Simulation summary

When Eu5PbGe5 (P-6m2) is calculated with PBE+U, the lattice parameter a is 5.792 angstrom and the cell parameter along the c axis is 10.56 angstrom. We ran DFT (PBEsol) on BeCd3S2Se2 (P3m1) (+0.5% biaxial strain parallel to (11-20)) and found that its lattice parameter a is 4.037 angstrom, its cell parameter along the c axis is 13.52 angstrom, its density ρ is 4.973 g/cm³, its ⟨d_NN⟩ is 2.408 angstrom, its minimum first-shell coordination distance d_min of S is 2.076 angstrom and its maximum first-shell bond length around sulfur is 2.516 angstrom.